Simulation summary

At the DFT-LDA level, Rh incorporated on the Si sublattice in B20 NiSi in P213, #198 (1/16 substitution) (remark: doubtful: it includes the strain energy of another functional's geometry) shows a substitution energy of -1.67 eV.

According to optPBE-vdW, Mo substituting for Sn in L12 Pt3Sn in Pm-3m (1 in 8) has a near-Fermi-level density of states (DOS, window half-width ≈ 0.4 eV) of 0.530 states/eV per atom, a spin polarization near E_F of 11.77 %, a total spin moment per cell of 1.159 Bohr magnetons and a maximum local spin moment of 0.736 Bohr magnetons.

At the EAM (force field) level, the (11-20) surface of CoNiCu2 in R-3m (7.4 Å film) shows a surface energy per unit area of 1.92 J m⁻².

According to HSE06 hybrid DFT, neutral interstitial Au in monoclinic Au2K3RbP2 in Pm, #6 (periodic cell with 32 atoms) has a computed widest band gap in the vicinity of the Fermi level of 1.448 eV and a computed occupied-unoccupied gap of 0.000 eV.